Simulation summary

ωB97X-D3(BJ) gives the gas-phase oxidative addition of H<sub>2</sub> to RuH<sub>2</sub>(PF<sub>3</sub>)<sub>3</sub> to form RuH<sub>4</sub>(PF<sub>3</sub>)<sub>3</sub> (remark: a species has a lower, rearranged form) a Hirshfeld charge on the Ru in the product of 0.02 e.

ωB97X-D3(BJ) predicts that the gas-phase oxidative addition Ru(PhEt) + H2O → RuH(PhEt)(OH) (PhEt: ethylbenzene) has a Hirshfeld charge on the Ru in the product of 0.34 e.

ωB97X-D3(BJ) predicts that the gas-phase oxidative addition Ru(cymene) + HI → RuH(cymene)I (cymene: p-cymene) has a Hirshfeld charge on the Ru in the product of 0.27 e.

ωB97X-D3(BJ) predicts that the gas-phase oxidative addition Ru(dmbd)(CO)2 + H2 → RuH2(dmbd)(CO)2 (dmbd: 2,3-dimethylbutadiene) (remark: a species has a lower, rearranged form; the path may end in a higher isomer of the product) has a Hirshfeld charge on the Ru in the product of 0.27 e.

ωB97X-D3(BJ) predicts that Ru(tmm)(CO)<sub>2</sub> + SiH<sub>4</sub> → RuH(SiH<sub>3</sub>)(tmm)(CO)<sub>2</sub> (oxidative addition, gas phase) (tmm: trimethylenemethane) (remark: a species has a lower, rearranged form; the bond is only partly broken in the product) has a Hirshfeld charge on the Ru in the product of 0.28 e.

ωB97X-D3(BJ) predicts that the gas-phase reaction Ru(acac)2(CO) + SiH3OH → RuH(OSiH3)(acac)2(CO) (second reactant: a molecular model of a lone silanol, in its smallest model; surface modeled: silica; acac: acetylacetonate) (remark: the product's new H bridges the metal and a ligand's carbon; a species has a lower, rearranged form) has a Hirshfeld charge on the Ru in the product of 0.58 e.

ωB97X-D3(BJ) gives the gas-phase oxidative addition Ru(C2H5)Cp(CO) + NH3 → RuH(C2H5)(NH2)Cp(CO) a Hirshfeld charge on the Ru in the product of 0.41 e.

ωB97X-D3(BJ) gives Ru(tmm)(CO)<sub>2</sub> + CH<sub>4</sub> → RuH(CH<sub>3</sub>)(tmm)(CO)<sub>2</sub> (oxidative addition, gas phase) (tmm: trimethylenemethane) (remark: a species has a lower, rearranged form) a Hirshfeld charge on the Ru in the product of 0.37 e.